{"formula": "LiNiNbO4", "sg": "P4122", "case": "(110) surface, slab: large", "xc": "the study of adsorption in HSE06+D4 (starting from r2SCAN's structures)", "adsorption energy of NH3 by HSE06+D4 [eV]": -1.12}
{"formula": "Bi2Ba2O5", "sg": "No. 14", "case": "(100) face", "xc": "the study of adsorption in HSE06+D4 (starting from r2SCAN's structures)", "adsorption energy of NH3 by HSE06+D4 [eV]": -0.60}